DFT results

Task: estimate the rev-vdW-DF2 result for a sheet of platinum(IV) sulfide [P-3m1] (1-layer-thick film).
Answer: direction-averaged hole mass m_h (harmonic mean) 1.808 m0

Q: What does PBE give for MoO6W [Pmn21]?
A: The direction-averaged hole mass m_h (harmonic mean) is 1.772 m0.